Simulation summary

We ran r2SCAN meta-GGA on Pd6CoAl2 (Fmmm, No. 69) (+2% equibiaxial strain in (001), other strain components zero) (remark: doubtful: the cells may be in different spin or electronic states, so their differences needn't come from the stated change) and found that its net magnetic moment μ is 0.27 μB/atom.